Crystal; Space group; System; Functional; Remark; Static relative permittivity
Cu1 S1 Sc1 Se1; P3m1, no. 156; -; GGA-PBEsol; doubtful; 23
Mg1 O8 S2 Sr1; R-3, no. 148; -; r²SCAN+D4; -; 8
Al1 Ga1 Mg1 S1 Se1 Te2; P1, no. 1; (010)-plane biaxial strain: +1.5%, cell clamped out of plane; r²SCAN; -; 9
Bi1 Na2 O4 Y1; P2/m, no. 10; pressure: 5 GPa; GGA-PBEsol; doubtful: two programs disagree under PBEsol; 28
C1 In1 La1 N2 O2; P3m1, no. 156; -; GGA-PBEsol; -; 18
Au2GeS3; Cmc21; -; GGA-PBEsol; doubtful; 8
ScCuS2; P-421m; -; r²SCAN; doubtful; 22
Ba2 Ca1 Cl6; P-62m, no. 189; in the unit cell of Ba2SrCl6; r²SCAN+D3(BJ); -; 12